Relaxed structures from a DFT study of the reaction Si2H6(g) → SiH3* + SiH3* (dissociative adsorption) at two neighbouring top atoms (bare Si and bare Si) on otherwise H-covered 4H-SiC(0001)

They can include metastable forms and reference structures, such as a clean host or a free molecule. Learned potentials proposed many of the starting structures, and made any amorphous part.

A slab (C48H28Si50, net moment 2 μB), relaxed in r2SCAN+rVV10 with the first 36 atoms held:
126
Lattice="10.6518 0 0 -5.3259 9.2247 0 0 0 25" pbc="T T F"
H 1.775 0 6
H 7.101 0 6
H -0.888 1.538 6
H 4.438 1.538 6
H 1.775 3.075 6
H 7.101 3.075 6
H -0.888 4.612 6
H 4.438 4.612 6
H -3.551 6.15 6
H 1.775 6.15 6
H -0.888 7.687 6
H 4.438 7.687 6
C 1.775 0 7.08
C 7.101 0 7.08
C -0.888 1.538 7.08
C 4.438 1.538 7.08
C 1.775 3.075 7.08
C 7.101 3.075 7.08
C -0.888 4.612 7.08
C 4.438 4.612 7.08
C -3.551 6.15 7.08
C 1.775 6.15 7.08
C -0.888 7.687 7.08
C 4.438 7.687 7.08
Si 3.551 0 7.707
Si 8.877 0 7.707
Si 0.888 1.538 7.707
Si 6.213 1.538 7.707
Si -1.775 3.075 7.707
Si 3.551 3.075 7.707
Si 0.888 4.612 7.707
Si 6.213 4.612 7.707
Si -1.775 6.15 7.707
Si 3.551 6.15 7.707
Si -4.438 7.687 7.707
Si 0.888 7.687 7.707
C 3.551 0 9.589
C 8.876 0 9.588
C 0.888 1.537 9.589
C 6.214 1.537 9.589
C -1.775 3.075 9.589
C 3.551 3.075 9.589
C 0.888 4.612 9.589
C 6.214 4.612 9.588
C -1.776 6.15 9.588
C 3.551 6.15 9.589
C -4.438 7.687 9.588
C 0.888 7.688 9.588
Si 0 -0.001 10.222
Si 5.326 0 10.223
Si 2.663 1.537 10.223
Si 7.989 1.537 10.223
Si 0 3.075 10.223
Si 5.327 3.075 10.222
Si -2.663 4.612 10.223
Si 2.663 4.612 10.223
Si 5.326 6.15 10.223
Si 0 6.151 10.222
Si -2.663 7.687 10.223
Si 2.663 7.687 10.223
C 5.326 0 12.113
C 2.663 1.537 12.114
C 7.99 1.537 12.113
C 0 3.075 12.114
C 5.327 3.075 12.111
C -2.663 4.612 12.113
C 2.663 4.612 12.114
C 5.326 6.149 12.113
C -0.001 6.151 12.11
C -2.663 7.687 12.113
C 2.663 7.687 12.113
C 5.325 9.223 12.11
Si 3.551 0 12.741
Si 8.877 0 12.741
Si 0.887 1.537 12.737
Si 6.214 1.537 12.74
Si -1.775 3.075 12.743
Si 3.551 3.075 12.739
Si 0.887 4.613 12.738
Si 6.214 4.612 12.741
Si -1.775 6.15 12.74
Si 3.551 6.15 12.742
Si -4.439 7.687 12.74
Si 0.888 7.687 12.74
C 3.55 0 14.627
C 8.876 -0.001 14.626
C 0.883 1.53 14.622
C 6.215 1.537 14.624
C -1.774 3.075 14.628
C 3.559 3.074 14.627
C 0.883 4.621 14.624
C 6.214 4.612 14.627
C -1.776 6.15 14.624
C 3.551 6.149 14.628
C -4.439 7.686 14.625
C 0.888 7.688 14.625
Si 7.101 0 15.244
Si 4.441 1.535 15.246
Si 9.763 1.536 15.248
Si 1.773 3.075 15.219
Si 7.101 3.074 15.245
Si -0.89 4.614 15.248
Si 4.44 4.614 15.25
Si -3.55 6.15 15.244
Si 1.776 6.152 15.247
Si -0.887 7.686 15.243
Si 4.439 7.687 15.245
Si -3.551 9.222 15.244
H 7.099 0.001 16.735
H -0.885 1.534 16.739
H 4.452 1.53 16.737
H 7.098 3.073 16.737
H -0.889 4.616 16.739
H 4.441 4.613 16.741
H -3.548 6.153 16.735
H 1.775 6.151 16.738
H -0.888 7.686 16.736
H 4.441 7.688 16.737
H -3.556 9.223 16.734
H 2.242 2.459 18.256
H -3.245 8.141 19.307
Si -2.007 8.956 19.419
Si 2.98 2.029 19.478
H 4.301 2.708 19.501
H -1.161 8.443 20.529
H 2.206 2.464 20.673

A slab (C48H28Si50), relaxed in r2SCAN+rVV10 with the first 36 atoms held:
126
Lattice="10.6518 0 0 -5.3259 9.2247 0 0 0 25" pbc="T T F"
H 1.775 0 6
H 7.101 0 6
H -0.888 1.538 6
H 4.438 1.538 6
H 1.775 3.075 6
H 7.101 3.075 6
H -0.888 4.612 6
H 4.438 4.612 6
H -3.551 6.15 6
H 1.775 6.15 6
H -0.888 7.687 6
H 4.438 7.687 6
C 1.775 0 7.08
C 7.101 0 7.08
C -0.888 1.538 7.08
C 4.438 1.538 7.08
C 1.775 3.075 7.08
C 7.101 3.075 7.08
C -0.888 4.612 7.08
C 4.438 4.612 7.08
C -3.551 6.15 7.08
C 1.775 6.15 7.08
C -0.888 7.687 7.08
C 4.438 7.687 7.08
Si 3.551 0 7.707
Si 8.877 0 7.707
Si 0.888 1.538 7.707
Si 6.213 1.538 7.707
Si -1.775 3.075 7.707
Si 3.551 3.075 7.707
Si 0.888 4.612 7.707
Si 6.213 4.612 7.707
Si -1.775 6.15 7.707
Si 3.551 6.15 7.707
Si -4.438 7.687 7.707
Si 0.888 7.687 7.707
C 3.549 0.001 9.59
C 8.879 0.001 9.589
C 0.888 1.538 9.591
C 6.213 1.537 9.587
C -1.773 3.075 9.589
C 3.548 3.073 9.589
C 0.887 4.611 9.59
C 6.213 4.612 9.588
C 3.55 6.149 9.588
C -1.776 6.151 9.588
C -4.438 7.689 9.59
C 0.887 7.688 9.588
Si 0.002 0.002 10.228
Si 5.323 0.001 10.22
Si 2.661 1.537 10.229
Si 7.989 1.538 10.22
Si 0.002 3.073 10.228
Si 5.323 3.074 10.22
Si -2.662 4.612 10.219
Si 2.662 4.611 10.223
Si 0 6.149 10.221
Si 5.327 6.151 10.22
Si -2.663 7.688 10.224
Si 2.664 7.688 10.218
C 0.004 0.003 12.124
C 5.321 0.002 12.108
C 2.66 1.537 12.125
C 7.99 1.538 12.108
C 0.004 3.072 12.124
C 5.32 3.073 12.107
C -2.662 4.612 12.107
C 2.662 4.611 12.113
C 0 6.149 12.109
C 5.328 6.152 12.107
C -2.663 7.689 12.115
C 2.664 7.689 12.105
Si 3.548 0 12.749
Si 8.876 0 12.737
Si 6.213 1.538 12.731
Si -1.775 3.075 12.737
Si 3.546 3.075 12.749
Si 0.889 4.613 12.746
Si 6.211 4.609 12.724
Si -1.775 6.15 12.736
Si 3.552 6.15 12.728
Si -4.436 7.688 12.746
Si 0.887 7.691 12.725
Si 0.892 1.537 12.771
C 3.552 0 14.639
C 6.217 1.538 14.612
C -1.776 3.076 14.619
C 3.549 3.077 14.64
C 0.888 4.623 14.633
C 6.21 4.602 14.597
C 3.552 6.15 14.606
C -1.777 6.151 14.621
C 0.887 7.696 14.6
C 6.214 7.679 14.635
C 3.55 9.222 14.621
C 0.891 1.538 14.677
Si 7.099 0.001 15.232
Si 4.45 1.54 15.242
Si 7.098 3.075 15.23
Si -0.892 4.615 15.237
Si 4.444 4.618 15.229
Si 7.096 6.126 15.226
Si 1.779 6.172 15.222
Si -0.878 7.685 15.234
Si 4.433 7.681 15.235
Si 9.75 1.537 15.251
Si 1.776 3.094 15.309
Si -3.546 9.208 15.31
H 4.49 1.542 16.73
H 9.69 1.542 16.738
H 7.089 3.083 16.721
H -0.91 4.608 16.729
H 4.462 4.648 16.72
H 7.076 6.037 16.706
H 1.803 6.247 16.704
H -0.838 7.676 16.724
H 4.414 7.663 16.725
H 1.763 9.219 16.723
Si 1.746 3.303 17.699
Si -3.495 8.993 17.697
H 1.295 4.661 18.078
H -3.059 7.625 18.055
H 2.805 0.699 18.31
H 0.784 2.352 18.301
H 3.09 3.081 18.282
H -4.834 9.21 18.291

A slab (C48H28Si50, net moment 2 μB), relaxed in r2SCAN+rVV10 with the first 36 atoms held:
126
Lattice="10.6518 0 0 -5.3259 9.2247 0 0 0 25" pbc="T T F"
H 1.775 0 6
H 7.101 0 6
H -0.888 1.538 6
H 4.438 1.538 6
H 1.775 3.075 6
H 7.101 3.075 6
H -0.888 4.612 6
H 4.438 4.612 6
H -3.551 6.15 6
H 1.775 6.15 6
H -0.888 7.687 6
H 4.438 7.687 6
C 1.775 0 7.08
C 7.101 0 7.08
C -0.888 1.538 7.08
C 4.438 1.538 7.08
C 1.775 3.075 7.08
C 7.101 3.075 7.08
C -0.888 4.612 7.08
C 4.438 4.612 7.08
C -3.551 6.15 7.08
C 1.775 6.15 7.08
C -0.888 7.687 7.08
C 4.438 7.687 7.08
Si 3.551 0 7.707
Si 8.877 0 7.707
Si 0.888 1.538 7.707
Si 6.213 1.538 7.707
Si -1.775 3.075 7.707
Si 3.551 3.075 7.707
Si 0.888 4.612 7.707
Si 6.213 4.612 7.707
Si -1.775 6.15 7.707
Si 3.551 6.15 7.707
Si -4.438 7.687 7.707
Si 0.888 7.687 7.707
C 3.551 0 9.589
C 8.876 0 9.589
C 0.888 1.538 9.589
C 6.214 1.538 9.589
C -1.776 3.075 9.588
C 3.551 3.075 9.589
C 0.888 4.613 9.588
C 6.214 4.612 9.588
C 3.55 6.15 9.588
C -1.775 6.15 9.589
C -4.438 7.687 9.589
C 0.888 7.687 9.588
Si 0 0 10.223
Si 5.327 0 10.222
Si 2.663 1.538 10.223
Si 7.989 1.538 10.223
Si -0.001 3.076 10.222
Si 5.326 3.075 10.223
Si -2.663 4.613 10.223
Si 2.663 4.612 10.223
Si 5.325 6.149 10.222
Si 0 6.15 10.223
Si -2.663 7.687 10.223
Si 2.663 7.687 10.223
C 0 0 12.114
C 5.327 0 12.111
C 2.663 1.538 12.114
C 7.989 1.538 12.113
C -0.001 3.076 12.11
C 5.326 3.075 12.113
C -2.663 4.613 12.113
C 2.663 4.612 12.113
C 5.325 6.148 12.11
C 0 6.151 12.113
C -2.663 7.687 12.114
C 2.663 7.688 12.113
Si 3.551 0 12.739
Si 8.876 0 12.743
Si 0.887 1.538 12.737
Si 6.214 1.537 12.74
Si -1.775 3.075 12.741
Si 3.551 3.075 12.741
Si 0.887 4.613 12.739
Si 6.213 4.612 12.74
Si 3.55 6.15 12.74
Si -1.775 6.15 12.743
Si -4.439 7.686 12.738
Si 0.888 7.688 12.741
C 3.559 0.001 14.626
C 8.877 0 14.629
C 0.883 1.545 14.624
C 6.214 1.538 14.625
C -1.775 3.075 14.626
C 3.55 3.075 14.626
C 0.887 4.613 14.623
C 6.214 4.612 14.625
C 3.55 6.15 14.625
C -1.776 6.151 14.629
C 0.888 7.687 14.627
C 6.208 7.678 14.623
Si 7.101 0 15.245
Si -0.889 1.539 15.248
Si 4.441 1.54 15.246
Si 1.775 3.078 15.242
Si 7.101 3.075 15.244
Si -0.887 4.612 15.245
Si 4.439 4.613 15.244
Si 1.775 6.149 15.244
Si 7.101 6.148 15.248
Si -0.886 7.686 15.249
Si 4.436 7.686 15.248
Si -3.552 9.223 15.217
H 7.098 0.002 16.737
H -0.885 1.541 16.74
H 4.448 1.545 16.738
H 1.771 3.082 16.732
H 7.1 3.074 16.735
H -0.884 4.611 16.736
H 4.436 4.612 16.737
H 1.776 6.146 16.735
H 7.099 6.149 16.739
H -0.886 7.689 16.741
H 4.438 7.683 16.739
H 2.121 0.7 18.154
H 1.815 4.219 19.252
Si 2.757 1.124 19.432
Si 3.061 3.428 19.427
H 4.081 0.462 19.545
H 1.9 0.661 20.557
H 3.822 3.936 20.599
